Calculations on a Se atom (bonded to 3 W at 2.49 to 2.51 Å; 3.5 Å from the defect's centre; 1.4 Å into the monolayer WSe2 from the other interface) at a Se vacancy (charge -2; 1.6 Å into the monolayer WSe2 from the interface) in a stack of 1L WSe₂ covered by amorphous HfO₂ with r2SCAN ΔSCF on HSE06+D3(BJ) geometries (remark: atoms' shifts narrowly missed their lab check; one small model of the interface) yield a Se 3d BE shift with respect to the mean line of pristine 1L WSe₂ of -0.94 eV. With PBEsol ΔSCF on r2SCAN geometries, we obtain for an In–Li defect pair (In_Zn–Li_Zn) in zinc blende ZnSe (No. 216) (charge 0, atom: Se with 2 Zn at 2.45 Å, 1 Li at 2.49 Å and 1 In at 2.55 Å, 2.5 Å from the defect) (remark: such values missed their lab check, which had only other elements) a Se 3d binding energy shift with respect to the pristine bulk of -0.04 eV.